At the r2SCAN level, Ni3O8 (No. 148) (remark: not the ground state) shows a volume of 9 Å³/atom.

According to HSE06, Mn3Fe2RuNi3Ga3 (Imm2) has a density of states within about 0.4 eV of the Fermi level of 0.336 states/eV per atom, a spin polarisation near the Fermi level of -6.29 % and a largest spin moment on one atom of 4.026 μB.

At the r2SCAN level, NaAlHfO4 (I-4) (on the lattice of NaAlVO4) (remark: without LO-TO splitting) shows a highest zone-center phonon frequency of 848 cm-1.

At the MACE-MPA-0 (machine-learned potential) level, Mg4PdAg (P4/mmm) (remark: doubtful: it relaxed to a cell whose proportions differ from the given one's by over 8%) shows a formation energy of -0.3 eV/atom.

At the HSE06 level, BeHg3S3Te (No. 160) (uniaxial strain ε = -1.6% along [1-100]) shows a computed band gap of 1.2 eV.

At the LDA level, AlW (No. 129) (in the WSi lattice) shows a lowest optical phonon at the zone centre (negative if imaginary) of 181.0 cm⁻¹.

According to PET-OMAD-S+D3(BJ) (machine-learned potential), PtS6SnZr (No. 156) (remark: doubtful: it relaxed to a cell whose proportions differ from the given one's by over 8%) has a volume of 19 Å³/atom.

According to PET-MAD-S 1.6 (machine-learned potential), Ir3Si (I4/mcm) has a volume of 14 Å³/atom.

At the rVV10 level, S2Se3Sn3Te (No. 156) shows an elastic constant C33 of 32.41 GPa, an elastic constant C44 of 8.38 GPa and a Poisson's ratio (Hill average) of 0.309.

According to AM05, AuNaTe (No. 216) has a computed band gap of 0.0 eV.

According to PET-MAD-S 1.6 (machine-learned potential), Pb5SnTe6 (C2/m) (+2.25% biaxial strain in the (100) plane) (remark: without LO-TO splitting) has a highest zone-center phonon frequency of 104 cm-1.

According to B3PW91, Sn2Te5Zn3 (No. 119) has a computed band gap of 1.0 eV.